- AgIrY2C(001) surface (P4/mmm), IrAg termination above Y2C: r²SCAN work function 3.72 eV
- Sc3SeS2(011) surface (Immm), Sc termination above S, Sc and S: r²SCAN work function 3.07 eV
- Pt4Ca2P3(101) surface (I-4m2), a half-occupied layer of Ca termination above Pt, Ca and P: r²SCAN work function 3.49 eV
- PtNiSb4(001) surface (P2/m), Sb termination above Ni: r²SCAN work function 4.62 eV
- ScIr3B4 (P63/m), (0001) surface, ending in ScIr3B3 over B: r²SCAN work function 4.66 eV
- Pd5Y3(001) surface (Cmcm), Pd termination above 2 Y: r²SCAN work function 3.67 eV
- Ca19Ag8N7 (Fm-3m), (311) surface, ending in Ca2Ag (out of Ca7Ag) over N, N, Ag, 5 Ca (out of Ca7Ag) and 2 N: r²SCAN work function 2.94 eV
- In2Sr5P6(010) surface (Pbam), a half-occupied layer of Sr termination above Sr and P: r²SCAN+rVV10 work function 2.70 eV
- CeYb3S6 (P21/m), (001) surface, ending in Yb over S: r²SCAN+rVV10 work function 6.34 eV
- Ag2Ba(10-10) surface (P6/mmm), Ag termination above Ba: r²SCAN work function 3.75 eV
- Pd2CaP2(101) surface (I4/mmm), a half-occupied layer of Ca termination above Pd: r²SCAN work function 2.50 eV
- 6H-FeBaO3(10-11) surface (P63/mmc), Ba2O5 termination above O: r²SCAN work function 4.31 eV